First-principles data

w-aluminum nitride, nearest-neighbor H$_{i}$–Zn$_{Al}$ pair, charge +1, spin 1/2, about Cs symmetry, nucleus: Al with 4 N at 1.88 to 1.90 Å, 4.94 Å from the atom with the most spin, mean of 2 alike by DFT-HSE06 (remark: rough, as it's sensitive to the k-mesh; the isotropic part lacks core polarization) => smallest-magnitude principal value of the ²⁷Al hyperfine tensor -2.95 MHz, aluminum-27 A-tensor principal value ranked second by magnitude -7.90 MHz, ²⁷Al principal hyperfine constant A$_{ii}$ (largest in magnitude) -8.05 MHz